Compound	Space group	System	Functional	Calculated smallest direct gap [eV]
AgAlSnS4	I-4	+1.6% biaxial strain in the (001) plane, other dimensions held	LDA	1.548
Na2TlPSe4	I-42m	-	DD-RSH-CAM	3.286